DFT results

amorphous InGaZnO4 (cooled at 270 K/ps), O atom (bonded to 2 In and 2 Zn at 1.95 to 2.50 Å), defect-free, quenched sample 8
functional: LAK on r2SCAN geometries
remark: such values missed their lab check; a learned potential made the glass
¹⁷O quadrupole coupling C_Q (eQV_zz/h): 2.02 MHz